First-principles data

With r²SCAN, we obtain for CeLaN₃(2 0 1) surface in No. 63 an E_surf of 0.98 J m⁻².

Calculations on CoFe₄ in No. 139 with r²SCAN yield a minimum anti-site pair energy of 0.09 eV.

With r2SCAN+U, we obtain for MnMg₂₂Cu₂O₂₈ in No. 12 (remark: the magnetic order is undecided) a largest atomic magnetic moment of 2.63 Bohr magnetons, a Js of 0.00 T and a FM stabilisation energy against the most favourable competing order of -2 meV per magnetic atom.

Calculations on LiMg2InTe4 in I-42m with HSE06 yield a calculated bandgap of 2.68 eV.

With r²SCAN, we obtain for FeMo₁₂Si₃ in No. 47 a K0 of 259 GPa.

With r2SCAN+rVV10, we obtain for Ti₉K₄Sb₆Te₆ in No. 6 a volume of 27.1 Å3/atom.

With r²SCAN, we obtain for PbHgPtPd in No. 63 a net magnetic moment μ of 0.00 μB per atom.

Calculations on Ag3TaTe3Se in Cmc21 with r²SCAN yield a volume of 32.6 Å3/atom.

Calculations on AlTa₃Si₅ in No. 5 with PBEsol yield a net magnetic moment μ of 0.00 μB per atom.

As measured, Ag2CO3 (P21/m) has a formation enthalpy of -501.66 kJ/mol (298.15 K). Calculations on Ag₂CO₃ in No. 11 with r²SCAN yield a ΔHf of -0.85 eV per atom.

Calculations on YbHg2In in Fm-3m with r2SCAN+rVV10 yield a crystal density of 12.44 g/cc, an E_compound − E_competing phases of -8 meV/atom, a cohesion energy of 2.09 eV per atom and a DOS at the Fermi level of 0.45 per eV per atom.

Calculations on Ir₂Si₂O₇(1 3 2) surface in No. 12 with r²SCAN yield an E_surf of 1.34 J m⁻².

With r²SCAN, we obtain for HfSrTlSbO₆ in No. 216 a ΔHf of -2.48 eV per atom.

Calculations on WMgCa₂O₆ in No. 14 with DD-r2SCANH with spin-orbit coupling yield a calculated bandgap of 5.78 eV.

Calculations on ordered CdTe₀.₂₅Se₀.₇₅ in No. 121 with HSE06 yield a net magnetic moment μ of 0.00 μB per atom.

With r2SCAN+rVV10, we obtain for Bi₃Li₄SbSe₈ in No. 156 a ΔHf of -0.78 eV per atom.

With r²SCAN, we obtain for In3GaN4 in P63mc a ΔHf of -0.21 eV per atom.

With PBEsol, we obtain for Pt₁₁Ge₆ in No. 38 a modulus of rigidity of 37 GPa and a tensile modulus of 106 GPa.

Calculations on CrTlS₂ in No. 166 with r2SCAN+rVV10 yield a K0 of 69 GPa.

Calculations on ordered Ga₀.₁₂₅Al₀.₈₇₅N in No. 8 with HSE06 yield a calculated SOC-corrected band gap of 5.24 eV, a crystal density of 3.66 g/cc and an E_compound − E_competing phases of 3 meV/atom.

With the study of a defect in DD-RSH-CAM (with r2SCAN+rVV10's lattice and size correction), we obtain for the point defect Hᵢ in Pb₃O₄ in No. 14 a DD-RSH-CAM donor ionization energy of interstitial hydrogen (level below EC) of 1.09 eV, an acceptor charge transition level (CTL) of the defect above EV in DD-RSH-CAM of 2.78 eV, a min(ET − EV, EC − ET) for the deepest defect level in DD-RSH-CAM of 1.09 eV and a ΔE_form(H_i, q = +1, EF = E_VBM) from DD-RSH-CAM with a H₂(g) reservoir of -2.50 eV.

With a learned potential, on slabs that it relaxed and DFT didn't, we obtain for Sr5Tl3H in I4/mcm (face: (0 0 1)) a mean surface energy γ of the equilibrium morphology (slabs relaxed by ML force field, not by DFT) of 0.60 J m⁻², a Wulff area fraction of the main facet family from slabs relaxed with a machine-learning potential but not with DFT of 34 %, a flatness of the Wulff construction from slabs optimized with a machine-learned interatomic potential and not with DFT of 1.11, an elongation of the Wulff construction from slabs optimized with a machine learning interatomic potential but not with DFT of 1, an equilibrium morphology sphericity (slabs optimised by ML potential, not by DFT) of 0.96 and an A({001})/A_total in the Wulff construction (slabs relaxed by MLIP only, not DFT) of 3 %.

With RPBE, we obtain for the (311) surface of Mg2FeTi3N6 in C2/m (slab: large) a H adsorption energy (RPBE) of -0.54 eV, a DFT-RPBE OH adsorption energy of 0.80 eV and a RPBE adsorption energy of H relative to that of OH of -1.34 eV.

Calculations on Y₃Rb₂BO₄N₂ in No. 166 with r2SCAN0 yield a net magnetic moment μ of 0.00 μB per atom.